Simulation summary

PBEsol on HSE06 geometries predicts that iron in an interstitial position (Fe_i) in cubic GaAs (S = 3/2 center, net charge +1, symmetry ~C3v) has a total spin population on the As atoms of 0.22 electrons, a total spin population on the Fe atoms of 2.67 electrons and a total spin population on the Ga atoms of 0.11 electrons.